Calculated properties

An O atom (bonded to 2 Al at 1.73 to 1.76 Å with an angle of 116°; 3.5 Å from the defect's centre; 1.7 Å into the amorphous Al2O3 from the interface) at an O dangling bond (backed by two Al) (charge +1; 0.1 Å into the amorphous Al2O3 from the interface) in a stack of 1L MoS₂ covered by amorphous Al₂O₃ was studied in r2SCAN ΔSCF on HSE06+D3(BJ) geometries (remark: atoms' shifts narrowly missed their lab check; one small model of the interface; includes a wider rearrangement of the stack; atoms move off their sites; the defect has rebonded away from its first site), where its core-level O 1s binding-energy shift (relative to the mean line inside the amorphous Al2O3 without the defect) equals -1.12 eV.
La on Hf's site next to Ti on Hf's site in HfZrO4 [Pc] (polar orthorhombic phase, Hf and Zr in alternate (001) planes, charge -1, atom: O with 1 Ti at 1.81 Å, 1 Zr at 2.22 Å and 1 La at 2.44 Å, 1.8 Å from the defect) was studied in PBEsol ΔSCF on r2SCAN geometries (remark: such values missed their lab check), where its core-level O 1s binding-energy shift (relative to the same site in the perfect crystal) equals -0.18 eV and its core-level O 1s binding-energy shift (relative to the mean over O's sites in the perfect crystal) equals -0.41 eV.
The F(O)-Si(Hf) complex in hafnon (HfSiO₄) (charge -1, atom: O with 2 Si at 1.63 to 1.90 Å and 1 Hf at 2.23 Å, 1.9 Å from the defect) was studied in r2SCAN ΔSCF (remark: such values missed their lab check), where its core-level O 1s binding-energy shift (relative to the perfect crystal) equals -0.33 eV, its initial-state part of the O 1s shift (relative to the perfect crystal) equals -0.22 eV and its final-state (screening) part of the O 1s shift (relative to the perfect crystal) equals -0.11 eV.
The C(Al)-Ca(Al) complex in α-Al₂O₃ (charge -2, atom: O with 1 C at 1.32 Å, 2 Al at 1.94 to 2.11 Å and 1 Ca at 2.14 Å, 1.3 Å from the defect) was studied in r2SCAN ΔSCF (remark: such values missed their lab check), where its core-level O 1s binding-energy shift (relative to the perfect crystal) equals 0.71 eV, its initial-state part of the O 1s shift (relative to the perfect crystal) equals 0.85 eV and its final-state (screening) part of the O 1s shift (relative to the perfect crystal) equals -0.14 eV.
An O atom (neighbours Ga at 1.88 Å (which has 4 O), Zn at 1.93 Å (4 O), Zn at 2.00 Å (4 O), In at 2.39 Å (6 O)) in amorphous In-Ga-Zn-O (In:Ga:Zn = 4:1:1) (quenched sample no. 7, free of defects) was studied in LAK ΔSCF on r2SCAN geometries (remark: not checked against measurements; a learned potential made the glass), where its core-level O 1s binding-energy shift (relative to its element's mean in the defect-free film) equals 0.11 eV.
Within PBEsol ΔSCF on r2SCAN+rVV10 geometries, an O atom (bonded to C and Sn) of intact adsorbed Sn(OMe)4 on clean Cu(111) surface (surface concentration Γ = 1.14 nm⁻²) (remark: not checked against measurements; partly dissociated, with a bond stretched by over 18%; a charge-transfer final state, so the main line may lie higher) is found to have a core-level O 1s binding-energy shift (relative to O bonded to C and Sn in gaseous Sn(OMe)4, after adding the adsorbate-free surface's work function) of -1.71 eV.
Within r2SCAN ΔSCF, an O atom (neighbours Ga at 1.87 Å (which has 5 O), Zn at 1.91 Å (4 O), In at 2.07 Å (6 O); 2.4 Å from the defect) at an O vacancy holding one H (charge +1; as H on metal; the missing O was bonded to 1 In and 2 Ga; nearest metals Ga at 1.9 Å, Ga at 2.2 Å, In at 2.8 Å, In at 3.4 Å and In at 3.5 Å) in amorphous In-Ga-Zn oxide (In:Ga:Zn = 3:1:1) (remark: not checked against measurements; a learned potential made the glass; without the cell's charged background, about 0.2 eV higher per unit of positive charge) is found to have a core-level O 1s binding-energy shift (relative to its element's mean in the defect-free film) of -0.32 eV.
Within HSE06 ΔSCF, an O atom (bonded to 1 Al at 1.80 Å, 1 Ga at 1.83 Å and 1 In at 2.14 Å; 2.6 Å from the defect's centre; 0.4 Å into the amorphous Al2O3 from the interface) at an O vacancy with added F (charge +1; 2.3 Å into the amorphous Al2O3 from the interface) in a stack of amorphous Al₂O₃ film on amorphous InGaZnO₄ (remark: atoms' shifts narrowly missed their lab check; one small model of the interface) is found to have a core-level O 1s binding-energy shift (relative to the mean line inside the amorphous Al2O3 without the defect) of 0.32 eV.
A hydroxyl's O at an O vacancy holding two H (charge +2) in amorphous indium gallium oxide with an atomic In:Ga ratio of 1:1 was studied in LAK ΔSCF on r2SCAN geometries (remark: a learned potential made the glass; without the cell's charged background, about 0.2 eV higher per unit of positive charge; some sites aren't minima in HSE06), where its core-level O 1s binding-energy shift (relative to its element's mean in the defect-free film, mean over 8 sites) equals 1.62 eV, its core-level O 1s binding-energy shift (relative to its element's mean in the defect-free film, lowest of 8 sites) equals 1.32 eV and its core-level O 1s binding-energy shift (relative to its element's mean in the defect-free film, highest of 8 sites) equals 1.80 eV.
Within PBEsol ΔSCF on r2SCAN geometries, the In(Hf)-Cuᵢ complex in monoclinic HfO₂ (charge +2, atom: O with 1 Cu at 1.82 Å, 2 Hf at 2.15 to 2.22 Å and 1 In at 2.27 Å, 1.8 Å from the defect) (remark: such values missed their lab check; less sure, as charge may have moved towards the hole) is found to have a core-level O 1s binding-energy shift (relative to the same site in the perfect crystal) of 0.98 eV and a core-level O 1s binding-energy shift (relative to the mean over O's sites in the perfect crystal) of 0.74 eV.
An O atom (bonded to 1 C at 1.13 Å; bonded to the added C; 2.2 Å into the amorphous SiO2 from the interface) at interstitial C (charge +1; spin moment 1 μB; 1.1 Å into the amorphous SiO2 from the interface) in a stack of SiO₂/4H-SiC(11̄00) was studied in HSE06 ΔSCF (remark: atoms' shifts narrowly missed their lab check; one small model of the interface; the mean of any spin-split line; includes a wider rearrangement of the stack; atoms move off their sites), where its core-level O 1s binding-energy shift (relative to the mean line inside the amorphous SiO2 without the defect) equals 2.63 eV.
An O atom (bonded to H and C; donating an H bond to F) of intact adsorbed HCOOH on fluorine-terminated anatase TiO₂(101) with 5.2 terminal and 5.2 bridging F atoms per square nanometre (surface concentration Γ = 0.86 nm⁻²) was studied in HSE06 ΔSCF on r2SCAN+rVV10 geometries (remark: not checked against measurements), where its core-level O 1s binding-energy shift (relative to O bonded to H and C in gaseous HCOOH) equals 0.27 eV.
An O atom (neighbours Zn at 2.00 Å (which has 4 O), Zn at 2.01 Å (4 O), Zn at 2.05 Å (4 O), Zn at 2.06 Å (4 O); 2.86 Å from the defect) at an O vacancy (charge +2; the missing O was bonded to 1 Ga and 3 Zn; nearest metals Zn at 2.2 Å, Zn at 2.4 Å, Zn at 2.8 Å, Ga at 2.9 Å and Ga at 3.1 Å) in amorphous gallium zinc oxide with an atomic Ga:Zn ratio of 1:5 was studied in r2SCAN ΔSCF (remark: not checked against measurements; a learned potential made the glass; includes a lasting rearrangement of the glass; without the cell's charged background, about 0.2 eV higher per unit of positive charge), where its core-level O 1s binding-energy shift (relative to its element's mean in the defect-free film) equals -0.03 eV.
Within HSE06 ΔSCF on r2SCAN geometries, the O atom (of those within 4 Å) whose 1s level changes most at an O vacancy holding one H (charge -1; with two electrons trapped on metals) in amorphous InGaZnO4 of low density (4.75 g/cm³) (remark: not checked against measurements; a learned potential made the glass; without the cell's charged background, about 0.2 eV higher per unit of positive charge; most sites may ionize in a larger cell; some sites aren't minima in HSE06; some sites include a lasting rearrangement of the glass; most sites are probably less stable than at charge +1) is found to have a core-level O 1s binding-energy shift (relative to its element's mean in the defect-free film, mean over 26 sites) of -0.68 eV, a core-level O 1s binding-energy shift (relative to its element's mean in the defect-free film, lowest of 26 sites) of -1.50 eV, a core-level O 1s binding-energy shift (relative to its element's mean in the defect-free film, highest of 26 sites) of 0.22 eV, a core-level O 1s binding-energy shift (relative to its element's mean in the defect-free film, mean over the 3 sites where it's bonded to 2 In and 1 Ga) of -0.42 eV and a core-level O 1s binding-energy shift (relative to its element's mean in the defect-free film, mean over the 3 sites where it's bonded to 2 In, 1 Ga and 1 Zn) of -0.52 eV.
The Al(Zr)-Y(Zr) complex in m-ZrO₂ (charge -2, atom: O with 1 Al at 1.87 Å, 1 Zr at 2.08 Å and 1 Y at 2.25 Å, 1.9 Å from the defect) was studied in PBEsol ΔSCF on r2SCAN geometries (remark: such values missed their lab check), where its core-level O 1s binding-energy shift (relative to the same site in the perfect crystal) equals -0.80 eV and its core-level O 1s binding-energy shift (relative to the mean over O's sites in the perfect crystal) equals -1.03 eV.
An O atom (neighbours Ga at 1.88 Å (which has 4 O), Ga at 1.92 Å (4 O), In at 2.25 Å (5 O); H at 2.25 Å; 2.25 Å from the defect) at interstitial H (charge -1; as H on metal; nearest metals Ga at 1.7 Å, In at 1.8 Å, Ga at 2.3 Å, In at 2.8 Å and Ga at 3.6 Å) in amorphous indium gallium oxide with an atomic In:Ga ratio of 1:5 was studied in HSE06 ΔSCF on r2SCAN geometries (remark: not checked against measurements; a learned potential made the glass; usually not the lowest form at this charge; without the cell's charged background, about 0.2 eV higher per unit of positive charge), where its core-level O 1s binding-energy shift (relative to its element's mean in the defect-free film) equals -0.40 eV.
An O atom (bonded to 1 Ga at 1.86 Å, 2 Zn at 1.99 to 2.11 Å and 1 Hf at 2.31 Å; 2.9 Å from the defect's centre; 0.8 Å into the amorphous InGaZn4O7 from the interface) at an O vacancy with 2 N in place of 2 O beside it (charge +2; 0.8 Å into the amorphous InGaZn4O7 from the interface) in a stack of amorphous HfO2 on amorphous InGaZn4O7 was studied in PBEsol ΔSCF on HSE06 geometries (remark: atoms' shifts narrowly missed their lab check; one small model of the interface; includes a wider rearrangement of the stack; atoms move off their sites), where its core-level O 1s binding-energy shift (relative to the mean line inside the amorphous InGaZn4O7 without the defect) equals 0.15 eV, its initial-state part of the O 1s shift (relative to the mean line inside the amorphous InGaZn4O7 without the defect) equals 0.01 eV and its final-state (screening) part of the O 1s shift (relative to the mean line inside the amorphous InGaZn4O7 without the defect) equals 0.14 eV.
Within r2SCAN ΔSCF, an O atom (neighbours Ga at 1.88 Å (which has 5 O), Zn at 1.88 Å (4 O), Zn at 1.92 Å (4 O); 3.15 Å from the defect) at interstitial H (charge -1; as H on metal; nearest metals Zn at 1.6 Å, Zn at 1.9 Å, Zn at 2.7 Å, Ga at 2.9 Å and Zn at 3.3 Å) in amorphous In-Ga-Zn-O (In:Ga:Zn = 1:3:6) (remark: not checked against measurements; a learned potential made the glass; usually not the lowest form at this charge; includes a lasting rearrangement of the glass; without the cell's charged background, about 0.2 eV higher per unit of positive charge) is found to have a core-level O 1s binding-energy shift (relative to its element's mean in the defect-free film) of -0.40 eV.
Within LAK ΔSCF on r2SCAN geometries, an O atom (neighbours Ga at 1.88 Å (which has 4 O), Ga at 2.01 Å (5 O), In at 2.16 Å (5 O), In at 2.45 Å (5 O); 1.63 Å from the defect) at an O vacancy (charge +2; the missing O was bonded to 2 In and 1 Ga; nearest metals In at 2.1 Å, Ga at 2.2 Å, In at 2.5 Å, In at 2.9 Å and In at 3.1 Å) in amorphous indium gallium oxide with an atomic In:Ga ratio of 1:2 (remark: not checked against measurements; a learned potential made the glass; includes a lasting rearrangement of the glass; without the cell's charged background, about 0.2 eV higher per unit of positive charge) is found to have a core-level O 1s binding-energy shift (relative to its element's mean in the defect-free film) of 0.54 eV.